Formula & Symmetry & System & Functional & Remark & Result \\
\hline
3C-CSi & - & Ti interstitial ($\mathrm{Ti_{i}}$) & G₀W₀@r2SCAN + r2SCAN relaxation energies & a lower state may be missing; less sure for a partly filled d or f shell; an unsure finite-size correction; not converged with the cell's size; not checked against measurements & ε(4+/3+) − E$_{v}$ 0.85 eV \\
HfO$_{2}$ & No. 29 & Ar interstitial ($\mathrm{Ar_{i}}$) & r2SCAN with HSE06 band edges & the carriers may be the host's own; a lower state may be missing; a charge may not be stable; the host's gap may be too narrow; the carriers probably lie mostly on the host's atoms; the guest may have taken a host atom's site & ε(3+/2+) − E$_{v}$ 0.55 eV; E$_{c}$ − ε(3+/2+) 5.53 eV \\
Al on W's site in free-standing monolayer 2H-WSe2 & - & - & dielectric-dependent range-separated hybrid r2SCAN & such values missed their lab check & ε(-/2-) − E$_{v}$ 2.24 eV; E$_{c}$ − ε(-/2-) 0.33 eV; ε(-1/-2) vs. vacuum -3.52 eV \\
beta-Si3N4 & P63/m & interstitial Cr & HSE06 & a lower state may be missing; less sure for a partly filled d or f shell; the host's gap may be too narrow; this method missed its lab check & ε(2+/+) − E$_{v}$ 1.76 eV; E$_{c}$ − ε(2+/+) 4.00 eV; ε(+/-) − E$_{v}$ 5.14 eV; E$_{c}$ − ε(+/-) 0.62 eV; ε(-/3-) − E$_{v}$ 5.34 eV; E$_{c}$ − ε(-/3-) 0.42 eV \\
interstitial sulfur embedded within a suspended 2H-phase MoS$_{2}$ monolayer subjected to 4% equibiaxial tension & - & - & dielectric-dependent range-separated hybrid r2SCAN & the same atoms are lower as another defect; such values missed their lab check & ε(+/0) − E$_{v}$ 0.47 eV; E$_{c}$ − ε(+/0) 1.29 eV; ε(+1/0) vs. vacuum -5.90 eV; ε(0/-) − E$_{v}$ 1.81 eV; E$_{c}$ − ε(0/-) -0.05 eV; ε(0/-1) vs. vacuum -4.55 eV \\